Computed values

CdZnW₂O₈ in P2, #3; PBEsol; length of lattice vector a: 4.838 Å; lattice constant b: 5.843 Å; length of lattice vector c: 5.004 Å; mass density: 7.907 g/cc; mean nearest-neighbor separation: 1.895 Å; angle β between the conventional lattice vectors a and c: 91.02 degrees